DFT results

ZrMoSi4C6 (space group Pmm2) was studied in LDA, where its density of states within about 0.4 eV of the Fermi energy equals 0.199 states/eV per atom.

Substitutional Te on the Se site (next to 4 Rh) in AgRh5Se8 (space group F-43m) (Te doping level: 12.5%) was studied in WC, where its density of states within about 0.4 eV of the Fermi energy equals 0.530 states/eV per atom.

The (110) surface of CoPt4Pd (space group P4/mmm) (7.7 Å film) was studied in r²SCAN, where its computed energy gap equals 0.00 eV.

Within GGA-PBEsol, Al4AsPSb2 (space group P2/m) is found to have a computed energy gap of 0.00 eV.

A sheet of TaNi2Te3 (space group P21/m) (2 layers) was studied in r²SCAN+D3(BJ), where its density of states within about 0.2 eV of the Fermi energy equals 0.423 states/eV per atom.

Within HSE06, a neutral Au vacancy (8-fold site) in Au4AgZn2Al (space group R-3m) (32-atom cell) is found to have a density of states within about 0.4 eV of the Fermi energy of 0.240 states/eV per atom.

BaMgBiH (space group P4/nmm) was studied in r²SCAN+D3(BJ), where its hole conductivity effective mass (directional harmonic mean) equals 0.291 m_0.

A neutral vacancy on the Ba sublattice in Ba2Pd6SnP (space group R-3m) (periodic cell with 30 atoms) was studied in r²SCAN (remark: doubtful: the average over energy may be far from the value at the Fermi level itself, and can even change the other way), where its density of states within about 0.4 eV of the Fermi energy equals 0.357 states/eV per atom.

Substitutional Ni on the Ag site in MgTiAuAg (space group F-43m) (substitution level 1/8) was studied in GGA-PBEsol, where its substitution energy equals -0.18 eV.

Within LDA+U, Na5PuO6 (space group C2/m) is found to have a maximum site-projected spin moment of 1.330 μ_B.

Within HISS, a (1 1 0)-oriented ScHfCo2 surface (space group P4/mmm) (8.8 Å slab) is found to have a magnetic moment of 0.28 μ_B/atom.

Within r²SCAN, MoWPt4Si6 (space group Pm) is found to have a density of states within about 0.4 eV of the Fermi energy of 0.200 states/eV per atom and an energy relative to the composition-weighted average of MoPt2Si3 and WPt2Si3 in their Pmc21 forms of -0.528 meV per atom.